Simulation summary

Task: estimate the ωB97M-V/SMD//B3LYP-D4 result for the aqueous cleavage of the Ge-Ge bond of GeH(OH)2-GeH3 (a cluster model of germanium) by HF2⁻ with NH4⁺ (3 further explicit waters, etchant at 1 mol/L, its parts already together, associative path) (remark: this method missed its lab check).
Answer: G_rel of the product complex (25 °C, reference: infinitely separated reactants) -10.6 kJ/mol

Q: What does r2SCAN-D4/SMD//B3LYP-D4 give for the aqueous cleavage of the Si-O bond of Si(OH)3-OSO2OH (a cluster model of SiO2 in sulfuric acid) by HO2⁻ (keeping its O-O bond) (3 added explicit waters, c(etchant) = 1 mol/L, along the associative path) (remark: this method missed its lab check)?
A: The G_rel of the product complex (25 °C, reference: infinitely separated reactants) is -125.4 kJ/mol.

Q: What does ωB97M-V/C-PCM//B3LYP-D4 give for Si–N bond rupture upon HF attack on the silicon nitride model compound Si(NH2)2(OH)-NHSiH3 in aqueous media (1 explicit waters beyond the reactants, c(etchant) = 1 mol/L, associative) (remark: this method missed its lab check)?
A: The G_rel of the product complex (25 °C, reference: infinitely separated reactants) is -74.1 kJ/mol.

Task: estimate the ωB97M-V/C-PCM//B3LYP-D4 result for the aqueous cleavage of the Ge-O bond of Ge(OH)3-OGe(OH)3 (a cluster model of GeO2) by H3PO4 (2 further explicit waters, etchant at 1 mol/L, associative path) (remark: this method missed its lab check).
Answer: G_rel of the product complex (25 °C, reference: infinitely separated reactants) 13.7 kJ/mol